First-principles data

We ran r2SCAN on Pr8B7Cl7 [P-1] and found that its elastic constant (C11) is 143 GPa, its elastic constant (C12) is 36.5 GPa, its elastic constant (C13) is 20.0 GPa, its elastic constant (C22) is 92.4 GPa, its elastic constant (C23) is 23.6 GPa and its elastic constant (C33) is 104 GPa.
We ran r2SCAN on Zn13Fe3 [Amm2] and found that its mean Bader charge (Fe) is 0.09 e and its mean Bader charge (Zn) is -0.02 e.
We ran r2SCAN on AlKGeO4 [P63] and found that its energy above hull is 11 meV/atom, its cohesive energy is 5.28 eV/atom and its density is 3.14 g/cm³.
When TaUSrO6 [P-31c] is calculated with r2SCAN+U shifted to the HSE06 gap, the refractive index at 589 nm (across c) is 2.06 and the refractive index at 589 nm (along c) is 1.86.
We ran r2SCAN+rVV10 on ordered Rb0.5K0.5TlTe [P-3m1] and found that its nearest neighbours (Tl–Te) is 3.32 Å, its nearest neighbours (K–Tl) is 3.72 Å and its nearest neighbours (Rb–K) is 3.76 Å.
When YbPdGe2 [Immm] is calculated with r2SCAN, the width of hyperbolic range is 0.00 eV and the mean interband ε2 from 800 to 2500 nm is 41.
We ran r2SCAN on ordered YSe0.75S0.25 [Cmmm] and found that its shear modulus is 40.1 GPa, its Young's modulus is 104 GPa, its Poisson ratio is 0.30, its density is 5.57 g/cm³, its hydrostatic bulk modulus is 84.6 GPa and its universal anisotropy index is 2.6.
When BiPdNp [F-43m] is calculated with r2SCAN+rVV10, the calculated band gap with spin-orbit coupling is 0.00 eV.
We ran HSE06 on SnVI4 [C2/m] and found that its calculated least direct gap is 2.57 eV and its calculated band gap with spin-orbit coupling is 2.51 eV.
We ran r2SCAN+rVV10 on Yb2AsI [R-3m] and found that its volume is 28.2 Å³ per atom.
When UTe2Br6 [P-1] is calculated with r2SCAN+rVV10, the sizes of spin moments (with spin-orbit coupling, U) is 1.09 μB.
We ran r2SCAN+rVV10 on Ba2MgZrSe5 [Cmc21] and found that its bulk modulus is 42 GPa.